C dangling bond (backed by three Si) near the interface of nitrided SiO2 on 4H-SiC(11-20), interface 1, depth 0.8 Å on the 4H-SiC side by DFT (r2SCAN) (remark: one site in one model; the same calculation in HSE06 failed its lab check) => Et − Ev (0/-1), 4H-SiC 1.22 eV